Simulation summary

r2SCAN predicts that CaSc2In9 in P4/mmm, tetragonal has a nearest neighbours (Sc–In) of 3.15 Å, a nearest neighbours (In–In) of 3.17 Å and a nearest neighbours (Ca–In) of 3.22 Å.